monoclinic HfO2 (P21/c), Li on Hf's site, net spin 3 μB at charge +2 and 2 μB at charge +1
functional: DFT-r2SCAN
remark: the same atoms are lower as another defect; the spin is unsure; one charge would lose its carrier to a band; depends on the cell's size; the host also self-traps holes; such energies were too low in their lab check
vertical optical transition energy for hole ionization at q = +2: 0.19 eV

quartz (SiO2) (#154), vacancy–B complex (V_{O}–B_{Si}), total magnetic moment 0 μB for q = +1 and 1 μB for q = 0, metastable configuration at q = 0
functional: HISS
remark: such values missed their lab check
E_opt (vertical), electron photoionization to the conduction band from charge 0: 6.18 eV
Eem for hole capture at q = 0 (vertical, if radiative): 2.79 eV

β-Ga2O3 (C2/m), Te on O's site, on the O site with 3 Ga neighbours at a mean 1.91 Å, net spin 0 μB at charge +6 and 1 μB at charge +5, in a metastable form at charge +6
functional: DFT-HSE06
remark: it has rearranged away from the named sites; the same atoms are lower as another defect; one charge is never the lowest (negative U); an unsure charge correction; the host also self-traps holes; such energies were too low in their lab check
vertical optical transition energy for hole ionization at q = +6: 3.14 eV

monoclinic ZrO2 (P21/c), Si on Zr's site, net spin 0 μB at charge 0 and 1 μB at charge -1, in a metastable form at charge -1
functional: DFT-HSE06
remark: such energies were too low in their lab check
E_opt (vertical), electron photoionization to the conduction band from charge -1: 1.01 eV